crystal, symmetry, system, functional, computed electronic band gap [eV]
PdCoNiRhO6, R3, -, hybrid DFT (HSE06), 1.35
ordered InP0.75As0.25, P3m1, "(11-20)-oriented surface, 6.3 Å film", HISS, 2.04
Ga5As2Sb3, Cm, -, DFT (r2SCAN), 0.36
ScRu2P2, I4/mmm, "(100)-oriented surface, 4.0 Å film", DFT (r2SCAN), 0.00
Cs2PdTe2, Immm, -, DFT-PBEsol, 0.72
Pd3NiCu2, P4/mmm, -, HISS, 0.00
TiIrPt, P63/mmc, -, hybrid DFT (HSE06), 0.00
La2TaNbO8, C2, -, RS-DDH, 5.85